| crystal | space group | system | method | remark | result |
|---|---|---|---|---|---|
| ordered Hf1.5Zr0.5C | R-3m, no. 166 | Nb atom occupying a Hf lattice site (NbHf), 1 in every 12 substituted | r²SCAN | - | unit-cell parameter a 6.577 Å; lattice constant c 15.78 Å; average bond length at the dopant site (3 nearest neighbors) 2.197 Å; change in average atomic volume -0.892 % |
| MnRh3Ga2 | P-3m1, no. 164 | (11-20) face, 4.2 Å thick film | PBEsol+DMFT | - | max. long-lived d moment (PM state) 3.931 μ_B; largest equal-time local magnetic moment of any d shell 4.040 μ_B |
| Y2Pt6P | C2/m | S substituting for P, 25% S | HSEsol | - | electronic DOS in a window of about ±0.4 eV centered on the Fermi energy 0.294 states/eV per atom |
| InSn2Br5 | Fmmm, no. 69 | Zn atom occupying an In lattice site (ZnIn), 1 in every 4 substituted | r²SCAN | doubtful: the cell's symmetry or starting geometry may have kept it from a lower structure | average bond length at the dopant site (10 nearest neighbors) 3.459 Å; change in average atomic volume -1.814 % |
| Pd3Ni5Ge4 | Pm, no. 6 | - | GGA-PBEsol | - | electronic DOS in a window of about ±0.4 eV centered on the Fermi energy 0.497 states/eV per atom |
| Cu5AlP | P4/mmm, no. 123 | neutral Al-site vacancy (VAl), 28-atom supercell, referenced to the pure elements | OFR2 | doubtful: it includes the strain energy of another functional's geometry | E_form 2.0 eV |
| bismuth ferrite | R-3, no. 148 | Zn atom occupying a Bi lattice site (ZnBi), 1 in every 8 substituted | PBEsol+DMFT | - | max. long-lived d moment (PM state) 4.731 μ_B; largest equal-time local magnetic moment of any d shell 4.756 μ_B |
| Sc2PtSn | P21/m | neutral Sc vacancy (next to 4 Pt, 5 Sc and 3 Sn), 32-atom cell, from the pure elements | r²SCAN | - | E_form 2.8 eV |
| Mg3HfPd4 | P4/mmm | neutral Hf vacancy, 32-atom cell, from the pure elements | r²SCAN | - | E_form 2.0 eV |
| Ta2Nb3VN6 | P-6m2, no. 187 | - | r²SCAN | - | electronic DOS in a window of about ±0.4 eV centered on the Fermi energy 0.247 states/eV per atom |
| HfTiSe4 | Imma | neutral Se interstitial, 24-atom cell | r2SCANh | doubtful: the moment doesn't fit the electron count, so bands are partly filled on this k-mesh | calculated occupied-unoccupied gap 0.000 eV; net spin magnetisation per cell 1 μ_B; largest atomic spin magnetic moment 0.575 μ_B |
| Bi5S8 | F-43m, no. 216 | neutral Bi interstitial (Bi_i), periodic cell with 26 atoms | DFT-LDA | - | electronic DOS in a window of about ±0.4 eV centered on the Fermi energy 0.113 states/eV per atom |
| Ta2Al | I4/mcm, no. 140 | - | r2SCAN+SOC | - | average volume per atom 17 Å3/atom |
| 211 MAX phase Nb2AlC | - | Pd atom occupying a Nb lattice site (PdNb), 1 in every 16 substituted | GGA-PBEsol | - | electronic DOS in a window of about ±0.4 eV centered on the Fermi energy 0.393 states/eV per atom |
| MgHfPt2Bi2 | I-42d | - | HSE | doubtful: it includes the strain energy of another functional's geometry | formation enthalpy -0.8 eV/atom |
| C15 ZrMo2 | Fd-3m | Sc substituting for Zr, 1 in 8 | GGA-PBEsol | - | electronic DOS in a window of about ±0.4 eV centered on the Fermi energy 0.664 states/eV per atom |